crystal, symmetry, case, theory, remark, surface energy per unit area [J m⁻²], observed
Ni (111), -, 7.9 Å film, PET-OMat-S (machine-learned potential), -, 2.05, Ni (Fm-3m): mean surface energy = 2.28 J/m² (crystal-vapor)
V3CN2 (10-10), #164, 7.6 Å film, DFT-LDA, doubtful: it includes the strain energy of another functional's geometry, 2.82, -
ScIn3C3 (11-20), #187, 3.8 Å film, GGA-PBEsol, -, 0.48, -
chalcopyrite CuGaS2, I-42d, "(110) surface, 5.7 Å film", PET-MAD-S 1.6+D3(BJ) (machine-learned potential), -, 0.72, -
HfTaC2 (11-20), #166, 8.0 Å film, r²SCAN, doubtful: it includes the strain energy of another functional's geometry, 3.66, -
TiN (001), -, 10.6 Å film, PET-OMAD-S (machine-learned potential), -, 1.37, -
SnPbSSe (11-20), #156, 8.1 Å film, GGA-PBEsol, -, 0.30, -
In4GaSb5 (11-20), #160, 9.3 Å film, PBE+D3(BJ), doubtful: it includes the strain energy of another functional's geometry, 0.50, -
B2NP (11-20), #156, 10.1 Å film, GGA-PBEsol, -, 0.03, -
baddeleyite-type HfO2 (010), -, 5.2 Å film, CHGNet 0.3.0 (machine-learned potential), -, 1.85, -
CuPt-ordered InAlP2, R3m, "(11-20) surface, 4.0 Å film", PET-MAD-S 1.6+D3(BJ) (machine-learned potential), -, 0.79, -
monoclinic Ag2CO3 (001), -, 4.9 Å film, SevenNet-0 (machine-learned potential), -, 0.26, -